{"formula": "c-boron nitride", "case": "interstitial Si atom", "xc": "DFT-HSE06", "remark": "the guest may have taken a host atom's site", "distance between Si and its nearest neighbor N in the +1 charge state [angstrom]": 1.71, "distance between Si and its nearest neighbor N in the -1 charge state [angstrom]": 1.73}